First-principles data

## (010) Ca<sub>2</sub>PtAu surface (Amm2), slab thickness = 3.9 Å
r2SCAN results
mean distance to the nearest neighbour: 2.786 Å
distance between the film's outermost nuclei: 2.772 Å
shortest distance between two atoms: 2.765 Å

## Ti<sub>4</sub>IrCu, thin film exposing the (110) face, ~8 Å thick, outermost Cu replaced by Ag
PBEsol results
mean distance to the nearest neighbour: 2.616 Å
height between the outermost atoms: 6.669 Å
distance from a replaced site to the nearest atom of the rest of the film: 2.726 Å

## (11-20) Ba<sub>2</sub>PtAl<sub>2</sub> surface (R-3m), slab thickness = 4.3 Å
PBEsol results
mean distance to the nearest neighbour: 2.745 Å
distance between the film's outermost nuclei: 3.229 Å
shortest distance between two atoms: 2.548 Å

## (100) La<sub>3</sub>Cu surface (Pnma), slab thickness = 7.0 Å
r2SCAN results
mean distance to the nearest neighbour: 2.913 Å
distance between the film's outermost nuclei: 6.277 Å
shortest distance between two atoms: 2.820 Å

## (11-20) Ni<sub>2</sub>Cu<sub>2</sub>Al<sub>3</sub> surface (R3m), slab thickness = 5.4 Å
r2SCAN results
mean distance to the nearest neighbour: 2.393 Å
distance between the film's outermost nuclei: 4.412 Å
shortest distance between two atoms: 2.290 Å

## (100) Ba<sub>2</sub>Y<sub>2</sub>Ge<sub>2</sub>O surface (I4/mmm), slab thickness = 4.6 Å
r2SCAN results
mean distance to the nearest neighbour: 2.694 Å
distance between the film's outermost nuclei: 3.962 Å
shortest distance between two atoms: 2.169 Å

## Ba2GeO2S2 (P21/m), (010) surface, 15.3 Å film
HSE06 results
mean distance to the nearest neighbour: 2.132 Å
distance between the film's outermost nuclei: 14.35 Å
shortest distance between two atoms: 1.752 Å

## Li<sub>2</sub>PtO<sub>3</sub> (lithium platinate) (C2/m), (010) facet, slab thickness = 13.5 Å
r2SCAN results
mean distance to the nearest neighbour: 2.005 Å
distance between the film's outermost nuclei: 12.34 Å
shortest distance between two atoms: 1.847 Å